First-principles data

[PBE0-D3(BJ)] gas-phase reaction CH2CNCCH → CHCNC + CH2 (remark: not checked against measurements): heat of reaction, ΔH, at 298 K = 415.5 kJ/mol, entropy change on reaction at a temperature of 298 K and a pressure of 1 bar = 148 J/(mol K)